PBEsol ΔSCF on r2SCAN geometries gives Sr-site Na (NaSr) in antiferrodistortive SrTiO3 (charge -1, atom: Sr with 12 O at 2.65 to 2.88 Å, 3.9 Å from the defect) (remark: such values missed their lab check, which had only other elements) a ΔBE(Sr 3d) vs. defect-free bulk of 0.05 eV.
HSE06 ΔSCF on r2SCAN geometries predicts that a S–Sr defect pair (SO–SrHf) in monoclinic HfO2 (charge -2, on the O site with 3 Hf at 2.04 to 2.14 Å, atom: Sr with 6 O at 2.28 to 2.51 Å and 1 S at 2.77 Å, part of the defect) (remark: such values missed their lab check, which had only other elements) has a Sr 3d XPS chemical shift vs. Sr on the Hf site (q = -2) of 0.19 eV.